Simulation summary

At the HSE06+D3(BJ) level, GaSbSe2Te (No. 156) shows a calculated band gap of 0.00 eV. According to HSE12, 1T-ZrSe2 (No. 164) has a calculated band gap of 1.21 eV. As measured, it has a band gap of 1.2 eV. According to PBEsol+DMFT, MgZr3Co4 (No. 12) has a calculated band gap of 0.00 eV. According to DFT-LDA, a (110)-cut slab of Y5RuCu4 (about 7 Å thick, with Pd for the outermost Cu) has a calculated band gap of 0.00 eV. At the N12 level, a (11-20)-oriented surface of CoAuSn4 (No. 166) (13.4 Å film) shows a calculated band gap of 0.00 eV. According to HSE03, a (001)-cut slab of Ba3Au2Ge4 (about 9 Å thick (on the ordered crystal's own axes), with Sr for the outermost Ba) has a calculated band gap of 0.00 eV. At the hybrid DFT (HSE06) level, Pd3Sn (No. 139) shows a calculated band gap of 0.00 eV. According to DFT (r2SCAN), Hg2Zn3Cd5S4Se6 (No. 8) has a calculated band gap of 0.72 eV.